ordered ZrS₁.₅Se₀.₅, 2D sheet, on the lattice of Mo2S3Se | PBEsol | electronic density of states near the Fermi level (within about 0.2 eV) 0.435 states/eV per atom
CdSiAs₂ (space group P3m1), at 3 GPa | PBE+D3(BJ) | electronic density of states near the Fermi level (within about 0.2 eV) 0.351 states/eV per atom | mean Fermi velocity ⟨vF⟩ 4.379 10⁵ m/s
Hf₂ZrTiO₈ (space group P-42m), +1.2% biaxial strain in the (001) plane | PBEsol | volume 10.8 Å^3/atom
zircon-type ScPO4 (space group I41/amd) | PBEsol | theoretical minimum vertical band gap 4.952 eV
Si2GeO6 (space group C222), -2% biaxial strain in the (100) plane | PBEsol | me* 0.54 m_0
Cs₄RhCuC₄ (space group P-3m1), +4.5% biaxial strain in the (11-20) plane | HSE03 | theoretical minimum vertical band gap 1.399 eV
Cs₂NaAlCl₆ (space group Fm-3m), -2% biaxial strain in the (001) plane | SevenNet-l3i5 (machine-learned potential) | volume 28.0 Å^3/atom
ordered Sn₀.₄Ge₀.₆ (space group Cm) | GFN1-xTB (tight binding) | lowest optical phonon frequency at Γ (imaginary shown as negative) 39.12 cm-1
Sc₂Ge₂S₅ (space group P-3m1) | LDA | orientationally averaged effective hole mass (harmonic average) 0.397 m_0
Tl3AsSe2S (space group Cm) | PBE0@PBE | theoretical bandgap 2.13 eV
CrFeCl₄ (space group Cm) | r²SCAN+rVV10 | net magnetic moment μ 1.32 μ_B/atom
Mn₃Ga (space group Pm-3m) | PBE | net magnetic moment μ 1.11 μ_B/atom; vs measured: Mn3Ga (tetragonal D0_22, I4/mmm): saturation moment per atom 0.25 μB (approximate value)
B6P (space group R-3m) | LDA | theoretical minimum vertical band gap 2.473 eV
Sr2HfRuO6 (space group P4/mmm) | LDA | electronic density of states near the Fermi level (within about 0.2 eV) 0.427 states/eV per atom | largest local magnetic moment (spin contribution) 0.000 Bohr magnetons
ordered W₀.₂₅Mo₀.₇₅S₂ (space group P-6m2) | GFN1-xTB (tight binding) (remark: doubtful: it relaxed to a cell whose proportions differ from the given one's by over 8%) | B0 56 GPa
Hf2GeO6 (space group Immm) | PBEsol | lowest optical phonon frequency at Γ (imaginary shown as negative) -289.5 cm-1